With harmonic transition-state theory on RPBE//rev-vdW-DF2, we obtain for bromine transfer to the surface (MoBr₃* → MoBr₂* + Br*) on Si-terminated Mo₃Si(110) with an initial Si adatom density of 17.7 nm⁻² (1.35 nm² cell) (remark: the surface itself rearranges; the search may have missed a lower arrangement of the layer) a log10 of the backward rate constant in s⁻¹ (300 °C, per site at unit coverages) of 9.9.

Calculations on the formation of solid Mo₅Si₃ via 5 Mo(C₆H₆)₂(g) + Si₃H₈(g) → Mo₅Si₃(s) + 10 C₆H₆(g) + 4 H₂(g) with r2SCAN+rVV10//rev-vdW-DF2 (remark: this method missed its lab check, putting depositions too far uphill) yield an electronic reaction energy of -11.30 eV, a reaction free energy with each gas at 1 bar (200 °C) of -16.57 eV, a reaction free energy with each gas at 1 bar (300 °C) of -17.64 eV and a reaction free energy with each gas at 1 bar (400 °C) of -18.70 eV.